DFT results

Q: What does r2SCAN give for an ordered alloy with scandium at a site fraction x = 1/8 on the aluminum sublattice of aluminum nitride [P6₃mc] (hexagonal wurtzite, P3m1-symmetric Al₇ScN₈ cell with no net charge, stretched along [0001], free of lateral and shear stress)?
A: The distance between the Al-N neighbours that the load stretches most (at 0% tensile strain) is 1.920 Å, the distance between the Al-N neighbours that the load stretches most (at 1% tensile strain) is 1.930 Å, the distance between the Al-N neighbours that the load stretches most (at 2.5% tensile strain) is 1.947 Å, the distance between the Al-N neighbours that the load stretches most (at 5% tensile strain) is 1.982 Å, the distance between the Al-N neighbours that the load stretches most (at 7.5% tensile strain) is 2.026 Å and the distance between the Al-N neighbours that the load stretches most (at 10% tensile strain) is 2.083 Å.